DFT results

F adatom on CH<sub>3</sub>-precovered, Al-terminated RuAl(100) (5.6 CH<sub>3</sub> per nm²), cell cross-section 1.07 nm^2
functional: optB88-vdW//rev-vdW-DF2
remark: the same calculation in rev-vdW-DF2 missed its lab check on clean surfaces
adsorption energy E<sub>ads</sub> (negative = bound): -5.59 eV
ΔΔE_ads vs. clean surface (positive = weaker binding): 0.38 eV

MeNH2 adsorbed on fluorinated monoclinic HfO2(-111), with 18.3 F per nm², coverage 0.76 per nm², intact
functional: rev-vdW-DF2//r²SCAN+rVV10
remark: not checked against measurements; the surface is metastable, as it has a lower form; a bond of the surface opens
adsorption energy (negative if bound): -1.42 eV

atomic F adsorbed on bare α-Al2O3(0001), coverage 0.73 per nm²
functional: rev-vdW-DF2//r²SCAN+rVV10
remark: not checked against measurements; the gap nearly closes, so it's sensitive to the cell and method
adsorption energy (negative if bound): -3.84 eV
ΔE<sub>ads</sub> relative to ½ F<sub>2</sub>(g): -2.66 eV

PhSH adsorbed on Si0.5Ge0.5(100)-(2×1), with one H on each dimer atom, intact molecule, surface coverage 0.82 nm^-2
functional: HSE06-D3//r²SCAN+rVV10
remark: not checked against measurements; one random arrangement of the alloy
adsorption energy (negative if bound): -0.57 eV

MgCp2 adsorbed on hydroxylated anatase TiO2(001), with 4.7 terminal OH per nm², intact molecule, surface coverage 0.78 nm^-2
functional: r²SCAN+rVV10
remark: not checked against measurements; partly dissociated, with a bond stretched by over 18%; the real surface's reconstruction is left out
adsorption energy (negative if bound): -0.89 eV

atomic F adsorbed on amorphous SiO2 with 2.1 OSiMe3 and 2.1 OH per nm², adsorbate surface density 0.69 × 10¹⁸ m⁻²
functional: RPBE-D3//r²SCAN+rVV10
remark: not checked against measurements; one small patch, and a learned potential made the glass; the surface is metastable, as it has a lower form; at best metastable, as a reacted form is lower in r2SCAN+rVV10; a bond of the surface opens
adsorption energy (negative if bound): -1.80 eV
ΔE<sub>ads</sub> relative to ½ F<sub>2</sub>(g): -0.82 eV

AlEt3 adsorbed on bare Mo(110), intact molecule, surface coverage 0.89 nm^-2
functional: r²SCAN+rVV10
remark: this method missed its lab check; counts from the monomer, though the vapour can be largely dimers; at best metastable, as a reacted form is lower in r2SCAN+rVV10
adsorption energy (negative if bound): -2.61 eV

SiClF<sub>3</sub> adsorbed on the TiSi<sub>2</sub> (131) facet terminated by silicon and titanium (C54 structure, a axis shortest, c axis longest)
functional: RPBE//rev-vdW-DF2
remark: the same calculation in rev-vdW-DF2 missed its lab check
adsorption energy E<sub>ads</sub> (negative = bound): -0.03 eV
ΔE<sub>f</sub> [HF(g)/SiH<sub>4</sub>(g)/HCl(g)/H<sub>2</sub>(g) reference]: -4.19 eV

NH2 adsorbed on bare monoclinic ZrO2(-111), coverage 0.75 per nm², intact
functional: ωB97M-V//r²SCAN+rVV10
remark: not checked against measurements
adsorption energy (negative if bound): -1.18 eV

SiCl4 adsorbed on Cu(100), with half a layer of Cl in fourfold hollows (c(2×2)), coverage 0.99 per nm², intact
functional: rev-vdW-DF2
remark: not checked against measurements
adsorption energy (negative if bound): -0.33 eV

Ru(0001) with adsorbed CH<sub>3</sub>CH<sub>2</sub>OH
functional: optB88-vdW//rev-vdW-DF2
remark: the same calculation in rev-vdW-DF2 missed its lab check
adsorption energy E<sub>ads</sub> (negative = bound): -0.88 eV
ΔE<sub>f</sub> (vs. CH<sub>4</sub>(g), H<sub>2</sub>O(g), H<sub>2</sub>(g)): 0.77 eV

Hf(OEt)4 adsorbed on Si(100)-(2×1), with one H on each dimer atom, coverage 0.42 per nm², intact
functional: rev-vdW-DF2//r²SCAN+rVV10
remark: not checked against measurements; counts from the monomer, though the vapour can be largely dimers
adsorption energy (negative if bound): -0.60 eV

(CH3)3CNH2 adsorbed on Si-terminated tetragonal WSi2(112)
functional: optB88-vdW//rev-vdW-DF2
remark: the same calculation in rev-vdW-DF2 missed its lab check
adsorption energy E<sub>ads</sub> (negative = bound): -1.44 eV
ΔE<sub>f</sub> (vs. CH<sub>4</sub>(g), NH<sub>3</sub>(g), H<sub>2</sub>(g)): 1.16 eV

β-Si<sub>3</sub>N<sub>4</sub>(0001) surface bearing 6.0 NH<sub>2</sub> and 6.0 NH per nm², with adsorbed HCOOH, intact molecule, surface coverage 0.67 nm^-2
functional: rev-vdW-DF2//r²SCAN+rVV10
remark: not checked against measurements
adsorption energy (negative if bound): -0.70 eV

HfCl<sub>4</sub> adsorbed on the clean, buckled-dimer Ge(100)-p(2×2) surface, intact molecule, surface coverage 0.78 nm^-2
functional: ωB97M-V//r²SCAN+rVV10
remark: the same calculation in r2SCAN+rVV10 missed its lab check
adsorption energy (negative if bound): -1.39 eV

trisilylamine adsorbed on fluorinated β-Ga2O3(010), with 2.9 terminal F and 8.7 bridging F per nm², intact molecule, surface coverage 0.73 nm^-2
functional: ωB97M-V//r²SCAN+rVV10
remark: not checked against measurements; the surface is metastable, as it has a lower form; at best metastable, as a reacted form is lower in r2SCAN+rVV10
adsorption energy (negative if bound): -1.23 eV

Al(CH3CH(CH2)CH3)2(iPr-amd) adsorbed on Al/Ni-terminated NiAl(110), iPr-amd: N,N'-diisopropylacetamidinate
functional: rev-vdW-DF2
remark: this method missed its lab check
adsorption energy E<sub>ads</sub> (negative = bound): -1.10 eV
formation energy w.r.t. Al(s) + CH<sub>4</sub>(g) + NH<sub>3</sub>(g) + H<sub>2</sub>(g): 9.40 eV

O2 adsorbed on hydroxylated bixbyite Y2O3(111), with 3.1 bridging OH per nm², coverage 0.52 per nm², intact
functional: rev-vdW-DF2//r²SCAN+rVV10
remark: not checked against measurements; the gap nearly closes, so it's sensitive to the cell and method
adsorption energy (negative if bound): -0.26 eV

CH<sub>4</sub>/NiSi(010) (Ni/Si-terminated, axis convention b < a < c)
functional: RPBE//rev-vdW-DF2
remark: the same calculation in rev-vdW-DF2 missed its lab check
adsorption energy E<sub>ads</sub> (negative = bound): 0.08 eV

Ir(EtCp)(chd) adsorbed on Ir(211), chd: 1,3-cyclohexadiene
functional: optB88-vdW//rev-vdW-DF2
remark: the same calculation in rev-vdW-DF2 missed its lab check
adsorption energy E<sub>ads</sub> (negative = bound): -4.84 eV
E<sub>f</sub> [reference phases: Ir(s), CH<sub>4</sub>(g), H<sub>2</sub>(g)]: 9.36 eV

Si<sub>2</sub>H<sub>6</sub> on TiN(111) with the next N layer replaced by a full layer of O, intact molecule, surface coverage 1.08 nm^-2
functional: vdW-DF2
remark: not checked against measurements; an idealized termination; at best metastable, as a reacted form is lower in r2SCAN+rVV10
adsorption energy (negative if bound): -0.31 eV

adsorbed cyclo[CH(SiCl<sub>3</sub>)CHCHCHCH] on the Si-terminated NiSi<sub>2</sub>(111) surface
functional: RPBE//rev-vdW-DF2
remark: the same calculation in rev-vdW-DF2 missed its lab check
adsorption energy E<sub>ads</sub> (negative = bound): -0.18 eV
ΔE<sub>f</sub> [HCl(g)/SiH<sub>4</sub>(g)/CH<sub>4</sub>(g)/H<sub>2</sub>(g) reference]: 4.33 eV

MoF<sub>6</sub>* on Si-terminated Mo<sub>3</sub>Si(110)
functional: r²SCAN+rVV10//rev-vdW-DF2
remark: the same calculation in rev-vdW-DF2 missed its lab check
adsorption energy E<sub>ads</sub> (negative = bound): -2.59 eV
E<sub>f</sub> [reference phases: Mo(s), HF(g), H<sub>2</sub>(g)]: -4.13 eV

AsH<sub>3</sub> on pristine rutile-type SnO<sub>2</sub>(110), intact molecule, surface coverage 0.78 nm^-2
functional: RPBE-D3//r²SCAN+rVV10
remark: not checked against measurements; depends on the slab's thickness; at best metastable, as a reacted form is lower in r2SCAN+rVV10
adsorption energy (negative if bound): -0.88 eV

SiMe4 adsorbed on 4H-SiC(0001), with one OH on each top Si atom, intact molecule, surface coverage 1.02 nm^-2
functional: rev-vdW-DF2//r²SCAN+rVV10
remark: not checked against measurements; an idealized termination
adsorption energy (negative if bound): -0.31 eV

benzotriazole adsorbed on bare Cu2O(111), intact molecule, surface coverage 0.81 nm^-2
functional: RPBE-D3//r²SCAN+rVV10
adsorption energy (negative if bound): -1.80 eV

SiH3Cl adsorbed on Si-terminated tetragonal MoSi2(112) precovered with 19.4 Mo per nm², 1.24 nm² cell
functional: r²SCAN+rVV10//rev-vdW-DF2
remark: the same calculation in rev-vdW-DF2 missed its lab check on clean surfaces; an adsorbed state may be short-lived; it may split as it lands
adsorption energy E<sub>ads</sub> (negative = bound): -1.03 eV

Al(CH<sub>3</sub>)ClF on Al/Ir-terminated IrAl(110)
functional: r²SCAN+rVV10//rev-vdW-DF2
remark: the same calculation in rev-vdW-DF2 missed its lab check
adsorption energy E<sub>ads</sub> (negative = bound): -2.35 eV
energy of formation from Al(s), CH<sub>4</sub>(g), HCl(g), HF(g) and H<sub>2</sub>(g): -4.14 eV

cod adsorbed on Si-terminated IrSi(011) (axes b < a < c), cod: 1,5-cyclooctadiene
functional: optB88-vdW//rev-vdW-DF2
remark: the same calculation in rev-vdW-DF2 missed its lab check
adsorption energy E<sub>ads</sub> (negative = bound): -1.67 eV
ΔE<sub>f</sub> [CH<sub>4</sub>(g)/H<sub>2</sub>(g) reference]: 6.45 eV

SiHMe3 adsorbed on a free monolayer of WSe2, intact molecule, surface coverage 0.66 nm^-2
functional: r²SCAN+rVV10
remark: not checked against measurements
adsorption energy (negative if bound): -0.33 eV